Calculated properties

With r2SCAN+U, we obtain for Ti₂TlF₇ (Cmmm) an effective mass of electrons along the crystallographic c axis of 2.4 mₑ and an electron effective mass along [100] of 19 mₑ.

Calculations on PdRh₃Sb₂ (Pmc2₁) with DFT (r2SCAN) yield a real dielectric function ε_1(633 nm) of -0.63 and an optical dielectric constant (imaginary part, 633 nm) of 21.

Calculations on SnAu₂Sb (Pmmm) with DFT (r2SCAN) yield an average volume of gold atoms by Bader partitioning of 24.7 Å3, an average volume of tin atoms by Bader partitioning of 20.6 Å3 and an average volume of antimony atoms by Bader partitioning of 22.5 Å3.

Calculations on CdSeHBr (C2/m) with r2SCAN+rVV10 (remark: elastically unstable) yield a stiffness coefficient c44 of 3.3 GPa, a stiffness coefficient c55 of 7.3 GPa, a stiffness coefficient c66 of -2.3 GPa, a stiffness coefficient c15 of -2.9 GPa, a stiffness coefficient c25 of -1.3 GPa and a stiffness coefficient c35 of -4.1 GPa.

With DFT (r2SCAN), we obtain for Mg3Zn4Al2 (C2/m) a ρ × λ (worst axis) of 11.5 ×10⁻¹⁶ Ω m².

Calculations on the 121Sb Mössbauer spectrum of Y3SbS2 (P-3m1) with DFT (r2SCAN) yield a Sb Mössbauer shift δ (w.r.t. InSb) of 1.58 mm/s, a Sb Mössbauer quadrupole coupling constant e²qQ of -1.13 mm/s, a principal EFG component V_zz at the Sb site of 2.58 ×10²¹ V/m² and an antimony electric field gradient (EFG) asymmetry parameter of 0.00.

With DFT (r2SCAN), we obtain for CdHgLi₂F₆ (Cm) a closest Li–F contact distance of 1.94 angstrom, a closest Cd–F contact distance of 2.14 angstrom and a closest Hg–F contact distance of 2.15 angstrom.

With r2SCAN+rVV10, we obtain for NbK₂Br₆ (P2₁/c) an absolute difference between majority- and minority-spin VBM energies of 1.85 eV and an energy of the other spin channel's band edge above the conduction band minimum of 0.47 eV.